- ScF3(100) at its fivefold site, ligand transfer F* + BBr3 → Br* + BFBr2, which hands Br to a top Sc atom (originally bonded to 5 F), 1.62 nm² cell: HSE06-D3(BJ)//r2SCAN+rVV10 (remark: r2SCAN+rVV10 missed its lab check on barriers; a higher saddle may lie on the way; a lower path may exist; the saddle covers only a later part of the step) activation barrier (from the adsorbed state) 0.33 eV, transition-state energy (relative to the separated reactants) -1.14 eV
- Ge(100)-2×1 with the dangling bond of every dimer atom saturated by one H, etch step (*Ge)2(*GeH)GeBr + HF(g) → (*Ge)2GeBrF + *GeH2 (HF breaking the Ge-Ge dimer bond), simulation cell of 1.28 nm²: r2SCAN+rVV10 (remark: this method missed its lab check on barriers) activation barrier (from the adsorbed state) 1.57 eV, transition-state energy (relative to the separated reactants) 1.20 eV, reverse barrier 1.59 eV
- silanol-terminated alpha-cristobalite SiO2 (101) surface, 4.9 OH nm⁻², all single silanols, etch step (*NH)2(*O)SiF + HF(g) + NH3(g) → (*NH)(*O)SiF2···*NH2 + NH3(g) (HF adding across the Si-N back bond, with NH3 as the proton's relay; NH in place of two of the site's O neighbours), surface area of 1.63 nm² per cell: rev-vdW-DF2//r2SCAN+rVV10 (remark: r2SCAN+rVV10 missed its lab check on barriers; a higher saddle may lie on the way; the saddle covers only a later part of the step) activation barrier (from the adsorbed state) 0.65 eV, transition-state energy (relative to the separated reactants) -0.81 eV, overall barrier (largest rise from any state to a later one, desorption included) 1.05 eV
- Si(100)-(2×1), with one H on each dimer atom, reaction Si-H* + SiMe3(NHSiMe3) → Si-NHSiMe3* + SiHMe3 (ligand's swap with surface hydrogen), 1.18 nm² cell: rev-vdW-DF2//r2SCAN+rVV10 (remark: not checked against measurements) activation barrier (from the adsorbed state) 1.83 eV, transition-state energy (relative to the separated reactants) 1.30 eV, reverse barrier (from the adsorbed products) 1.79 eV, overall barrier (largest rise from any state to a later one, desorption included) 1.83 eV
- fully OH- and H-capped AlN(10-10), with one OH atop each uppermost Al and one H atop each uppermost N, etch step *NH + HF(g) → F (on 1 Al) + *NH-H (HF splitting its H-F bond), surface area of 0.93 nm² per cell: RPBE//r2SCAN+rVV10 (remark: not checked against measurements; the surface is metastable, as it has a lower form) activation barrier (from the adsorbed state) 2.08 eV, transition-state energy (relative to the separated reactants) 1.67 eV, reverse barrier 0.18 eV
- GaF3(01-12) slab at its fivefold-coordinated site, ligand transfer F* + HCOOH → HCOO* + HF, which hands HCOO to a top Ga atom (originally bonded to 5 F), surface area of 2.01 nm² per cell: rev-vdW-DF2//r2SCAN+rVV10 (remark: r2SCAN+rVV10 missed its lab check on barriers; a lower path may exist) activation barrier (from the adsorbed state) 1.22 eV, transition-state energy (relative to the separated reactants) -0.42 eV, reverse barrier (from the adsorbed products) 1.76 eV, overall barrier (largest rise from any state to a later one, desorption included) 1.22 eV
- Si(001)-2×1 with H termination, reaction GeH3(g) + H* → GeH4(g) (abstraction by a radical) at a surface Ge atom next to Si, in-plane supercell area of 2.36 nm²: r2SCAN+rVV10 (remark: this method missed its lab check on barriers; a barrierless path may exist) activation barrier (from the adsorbed state) 0.02 eV, transition-state energy (relative to the separated reactants) -0.19 eV, reverse barrier (from the adsorbed products) 0.50 eV, overall barrier (largest rise from any state to a later one, desorption included) 0.15 eV
- OH-terminated β-Ga2O3(010) with 5.8 terminal OH/nm² plus 5.8 bridging OH/nm², reaction OH* + tBuOH → OtBu* + H2O (surface group's replacement), A = 1.37 nm² per surface cell: ωB97M-V//r2SCAN+rVV10 (remark: not checked against measurements; the barrier may be largely the molecule's release from another site) activation barrier (from the adsorbed state) 0.94 eV, transition-state energy (relative to the separated reactants) -0.13 eV, reverse barrier (from the adsorbed products) 0.86 eV, overall barrier (largest rise from any state to a later one, desorption included) 0.94 eV